formula, symmetry, case, method, remark, result
ordered W0.75Mo0.25O3, P4mm, "V_W (q = 0) (site 2 of 3), 32 atoms/cell", LAK, -, total magnetic moment per cell 1.998 μ_B; maximum local spin moment 0.382 μ_B
CsRbSnCl6, F-43m, "V_Rb (q = 0), 36 atoms/cell", DFT-LDA, doubtful, total magnetic moment per cell 0.003 μ_B; maximum local spin moment 0.000 μ_B
La3ScO6, Amm2, "F_O (next to 5 La, 2 O and 1 Sc), dopant: F, 16.7%", DFT-LDA, -, total magnetic moment per cell 0.955 μ_B; maximum local spin moment 0.335 μ_B
2H-AgGaO2, P63/mmc, "N substituting for O, 25% N", HSE06+D3(BJ), -, total magnetic moment per cell 1 μ_B; maximum local spin moment 0.633 μ_B
LaYGeO5, Pc, "V_Ge (q = 0) (site 1 of 2), 32 atoms/cell", DFT (PBE), -, total magnetic moment per cell 2 μ_B; maximum local spin moment 0.618 μ_B
BaZnBO3F, P-6, "V_F (q = 0), 28 atoms/cell", PBE+rVV10L+U, -, total magnetic moment per cell 0.999 μ_B; maximum local spin moment 0.096 μ_B
ordered Ge0.25Si0.75, R3m, "V_Si (q = 0) (next to 3 Ge and 1 Si), 28 atoms/cell", DFT (PBEsol), doubtful, total magnetic moment per cell 0.222 μ_B; maximum local spin moment 0.041 μ_B
Al3BN4, Cmc2_1, "Zn_Al (site 2 of 2), 1 in every 18 substituted", DFT-LDA, -, total magnetic moment per cell 0.905 μ_B; maximum local spin moment 0.106 μ_B
ordered Sr0.5Ca0.5O, R-3m, "N_O, 1 in every 14 substituted", DFT-LDA, -, total magnetic moment per cell 0.998 μ_B; maximum local spin moment 0.500 μ_B
CaMnO3, Pnma, "N substituting for O (5-fold site), 8.33% N", optB88-vdW, not the ground state, total magnetic moment per cell 11 μ_B; maximum local spin moment 2.686 μ_B
Se2S7, P1, "As_Se (site 2 of 2), dopant: As, 12.5%", PBE+D3(BJ), -, total magnetic moment per cell 0.999 μ_B; maximum local spin moment 0.287 μ_B
molybdenum(IV) selenide (MoSe2), P6_3/mmc, "Fe_Mo, biaxial ε_∥ = -3% on (0001), doping level 1/8", HSEsol, doubtful, total magnetic moment per cell 2 μ_B